First-principles data

intermetallic Ru4Co5 (I4/mmm)
functional: r²SCAN
bulk modulus B: 226 GPa

intermetallic AuLi8 (I4/mmm)
functional: PET-MAD-S 1.6 (machine-learned potential)
bulk modulus B: 21 GPa

Ag4BaAs2 (silver barium arsenide) (R-3m)
functional: SevenNet-l3i5 (machine-learned potential)
bulk modulus B: 53 GPa

intermetallic WCu7 (I4/mmm)
functional: EAM (force field)
bulk modulus B: 116 GPa

TiFePt2 (I4/mmm)
functional: EAM (force field)
bulk modulus B: 221 GPa

Cs2Ca2H2Cl3F (Cmme)
functional: PBEsol
bulk modulus B: 28 GPa

HfSn2S2Se4 (P3m1)
functional: rev-vdW-DF2
bulk modulus B: 33 GPa

TiVMo2N4 (titanium vanadium molybdenum nitride) (P3m1)
functional: PET-MAD-S 1.6 (machine-learned potential)
bulk modulus B: 291 GPa

TaMoC2 (tantalum molybdenum carbide) (P-6m2)
functional: r²SCAN
bulk modulus B: 331 GPa

InSnAs (indium tin arsenide) (I4mm)
functional: PBEsol
bulk modulus B: 47 GPa

La2PdPtGa4Al8 (I4/mmm)
functional: r²SCAN
bulk modulus B: 99 GPa

intermetallic Fe2PtAgNi4 (P4/mmm)
functional: MACE-MPA-0 (machine-learned potential)
bulk modulus B: 186 GPa

Zr3Bi2Sb (Cmcm)
functional: MACE-MPA-0 (machine-learned potential)
bulk modulus B: 81 GPa

Zr3Zn4Si2 (P-62m)
functional: PET-OMAD-S (machine-learned potential)
bulk modulus B: 120 GPa

Cs2NbVS4 (cesium niobium vanadium sulfide) (P-6m2)
functional: PBEsol
bulk modulus B: 74 GPa

Hf2Rh6C (Fm-3m)
functional: PBEsol
bulk modulus B: 259 GPa

intermetallic V6WPd (I4/mmm)
functional: PBEsol
bulk modulus B: 223 GPa

TlInCdGeTe4 (I222), on the lattice of TlInCdGeSe4
functional: PBEsol
bulk modulus B: 54 GPa

Sr2CdO2I2 (C2/m)
functional: LDA
bulk modulus B: 46 GPa

SrPtSi3 (strontium platinum silicide) (I4mm)
functional: PBEsol
bulk modulus B: 108 GPa

Sc8Si4TeSe3 (R-3m)
functional: PBEsol
bulk modulus B: 80 GPa

Sr2LiAgIn4Si2 (Amm2)
functional: PET-OMat-S (machine-learned potential)
bulk modulus B: 42 GPa

Mn5Ge (manganese germanide) (R32)
functional: MACE-MPA-0 (machine-learned potential)
remark: not the ground state
bulk modulus B: 146 GPa

intermetallic Co2AgCu3 (P4/mmm)
functional: PET-OMat-S (machine-learned potential)
remark: doubtful: the cell is unstable against strain in DFT
bulk modulus B: 144 GPa